{"compound": "gaseous Mo(CO)5(PH3)", "system": "name: pentacarbonyl(phosphine)molybdenum", "method": "ωB97M-V//ωB97X-D3(BJ)", "anion relaxation energy, E(relaxed) − E(at neutral geometry), for an anion in loosely bound fragments [eV]": -0.36}